Simulation summary

[DFT-HSE06] o-hafnia [Pca2_1, No. 29], (Ta_Hf–Y_Hf) defect complex, charge +1, spin 1/2, about C1 symmetry, nucleus: Hf with 7 O at 2.03 to 2.28 Å, 4.53 Å from the atom with the most spin (remark: the electron may be partly the host's own; the isotropic part lacks core polarization): isotropic ¹⁷⁷Hf hyperfine coupling a = 2.40 MHz, axial ¹⁷⁷Hf hyperfine coupling b (A∥ = a + 2b) = 2.04 MHz
[r²SCAN on HSE06 geometries] hafnon (hafnium orthosilicate), point defect Fe_Hf, charge 0, spin 3, about C1 symmetry, nucleus: Hf with 8 O at 2.07 to 2.29 Å, 3.83 Å from the atom with the most spin (remark: hardly checked against measurements for such a metal; the ground state is unsure; the isotropic part lacks core polarization): isotropic ¹⁷⁷Hf hyperfine coupling a = -2.70 MHz, axial ¹⁷⁷Hf hyperfine coupling b (A∥ = a + 2b) = -0.14 MHz
[r²SCAN on HSE06 geometries] HfZrO4 [Pc], Co on Hf's site, polar orthorhombic phase, Hf and Zr in alternate (001) planes, charge -1, spin 2, about C1 symmetry, nucleus: Hf with 7 O at 2.02 to 2.31 Å, 3.7 Å from the atom with the most spin (remark: hardly checked against measurements for such a metal; the isotropic part lacks core polarization): isotropic ¹⁷⁷Hf hyperfine coupling a = 2.16 MHz, axial ¹⁷⁷Hf hyperfine coupling b (A∥ = a + 2b) = 0.45 MHz